Computed values

We ran DFT-r2SCAN on the (010) surface of Ho(TeO3)Cl (Pnma) (O termination above HoTeOCl) (remark: 4f levels left out) and found that its filled surface states above valence top is 0.19 eV and its tensile surface stress averaged over directions is 0.8 N/m.

We ran r2SCAN+U on the (0001) surface of WMoF6 (R-3) (ending in half a plane of Mo over 3 F) and found that its filled surface states above valence top is 1.02 eV, its empty surface states below conduction bottom is 1.48 eV and its tensile surface stress averaged over directions is -0.1 N/m.

When the (110) surface of johachidolite (CaAlB3O7) (a half layer of BO termination above O) is calculated with DFT-r2SCAN, the filled surface states above valence top is 0.86 eV and the tensile surface stress averaged over directions is 0.1 N/m.

We ran DFT-r2SCAN on the (221) surface of Sr3ZnO4 (Cmmm) (ending in O over 2 Sr and, on the other side, ending in O over SrZn) and found that its filled surface states above valence top is 0.29 eV and its mean tensile surface stress averaged over directions is -0.6 N/m.

When the (001) surface of NH4Sn(SO4)F (P21/c) (HO (out of HO2) termination above O, NS (out of NHS), H (out of NHS), O, 2 H, F, O (out of HO2), Sn, Sn, HO2, F, O, 2 H, O, NHS, NHS, O, 2 H, O, F, HO2 and Sn) is calculated with r2SCAN+rVV10, the filled surface states above valence top is 0.83 eV, the empty surface states below conduction bottom is 1.03 eV and the tensile surface stress averaged over directions is -0.1 N/m.

We ran DFT-r2SCAN on the (10-14) surface of norsethite barium magnesium carbonate (R-3m) (O termination above 2 O) and found that its filled surface states above valence top is 0.12 eV and its tensile surface stress averaged over directions is 1.2 N/m.

We ran DFT-r2SCAN on the (001) surface of Mg5Si2O8F2 (P21/c) (ending in O over MgO) and found that its filled surface states above valence top is 1.42 eV, its empty surface states below conduction bottom is 0.92 eV and its tensile surface stress averaged over directions is -1.2 N/m.

We ran DFT-r2SCAN on the (210) surface of BaSeO4 (barium selenate) (Pnma) (O termination above O and 2 O) and found that its filled surface states above valence top is 0.53 eV and its tensile surface stress averaged over directions is 1.0 N/m.

We ran r2SCAN+rVV10 on the (10-10) surface of Ba2CaTe3 (P-3m1) (Te (out of BaTe) termination above Ba (out of BaTe) and CaTe) and found that its filled surface states above valence top is 0.99 eV and its tensile surface stress averaged over directions is -0.4 N/m.

When the (010) surface of wurtzite-derived Zn3MoN4 (Zn2N2 termination above ZnMoN) is calculated with DFT-r2SCAN, the filled surface states above valence top is 0.17 eV and the tensile surface stress averaged over directions is -1.3 N/m.

We ran r2SCAN+U on the (10-14) surface of FeAlF6 (R-3) (F termination above F and FeAlF2) and found that its filled surface states above valence top is 1.59 eV and its tensile surface stress averaged over directions is -0.2 N/m.

When the (10-11) surface of LaF3 (lanthanum fluoride) (P-3c1) (F termination above a half layer of F, a half layer of F and La) is calculated with DFT-r2SCAN, the filled surface states above valence top is 0.34 eV and the tensile surface stress averaged over directions is 0.7 N/m.

When the (001) surface of pekovite (SrSi2B2O8) (2 Si termination above 3 O) is calculated with DFT-r2SCAN, the filled surface states above valence top is 0.71 eV and the tensile surface stress averaged over directions is 1.0 N/m.

We ran DFT-r2SCAN on the (10-11) surface of ScGa(BO3)2 (R-3) (a half layer of Ga termination above O) and found that its filled surface states above valence top is 0.48 eV and its tensile surface stress averaged over directions is -0.3 N/m.

When the (0001) surface of Ba3NiSb2O9 (P63/mmc) (a half layer of Ni termination above BaO3) is calculated with r2SCAN+U, the filled surface states above valence top is 0.22 eV, the empty surface states below conduction bottom is 0.47 eV and the tensile surface stress averaged over directions is -1.3 N/m.

When the (001) surface of alpha-potassium yttrium tungstate (O termination above O and O) is calculated with DFT-r2SCAN, the filled surface states above valence top is 0.44 eV and the tensile surface stress averaged over directions is 1.5 N/m.

We ran DFT-r2SCAN on the (010) surface of Na3Ca2BiO6 (Fddd) (O termination above Na3Ca2BiO4) and found that its filled surface states above valence top is 0.69 eV, its empty surface states below conduction bottom is 0.31 eV and its tensile surface stress averaged over directions is 1.2 N/m.

When the (100) surface of paracostibite cobalt antimony sulfide (SbS termination above Co) is calculated with DFT-r2SCAN, the filled surface states above valence top is 0.16 eV, the empty surface states below conduction bottom is 0.35 eV and the tensile surface stress averaged over directions is -0.1 N/m.

When the (0001) surface of ScAlTeO6 (P-31c) (ending in half a plane of Sc over 3 O) is calculated with DFT-r2SCAN, the filled surface states above valence top is 0.73 eV and the tensile surface stress averaged over directions is -5.9 N/m.

We ran DFT-r2SCAN on the (100) surface of PdF2-type magnesium fluoride (F termination above Mg) and found that its filled surface states above valence top is 1.20 eV, its empty surface states below conduction bottom is 0.16 eV and its tensile surface stress averaged over directions is 0.3 N/m.

When the (010) surface of CaTiN2 (Pmmn) (ending in CaTiN2 over CaTiN2) is calculated with DFT-r2SCAN, the filled surface states above valence top is 0.11 eV and the tensile surface stress averaged over directions is 1.3 N/m.

When the (100) surface of EuAl3(BO3)4 (europium aluminum borate) (C2) (O termination above a half layer of O, AlB, a half layer of O and O) is calculated with DFT-r2SCAN, the filled surface states above valence top is 0.16 eV and the tensile surface stress averaged over directions is 0.6 N/m.

We ran r2SCAN+rVV10 on the (100) surface of K2Te3 (potassium tritelluride) (Pnma) (Te termination above K2Te) and found that its filled surface states above valence top is 0.20 eV and its tensile surface stress averaged over directions is 0.0 N/m.

We ran DFT-r2SCAN on the (102) surface of BaCuSeF (P4/nmm) (ending in CuF over Ba) and found that its filled surface states above valence top is 0.22 eV and its tensile surface stress averaged over directions is 0.8 N/m.